Computed values

compound & system & functional & remark & result \\
\hline
wurtzite GaN with As on 4.17% of the anion sites & stress-free, Ga48N46As2 cell & LDA & the same calculation in r2SCAN+rVV10 missed its lab check & optical permittivity perpendicular to c 6.01; optical permittivity along c 6.32 \\
rhombohedral perovskite LaAlO₃ & N–vacancy complex (NO–VAl), charge +2, C1 symmetry, atom: the defect's N, with 2 O and 3 La as neighbours & r2SCAN & - & on-site force constant (stiffest axis, with all other atoms held) 48.8 eV/Å²; on-site force constant (middle axis, with all other atoms held) 46.6 eV/Å²; on-site force constant (softest axis, with all other atoms held) 7.96 eV/Å² \\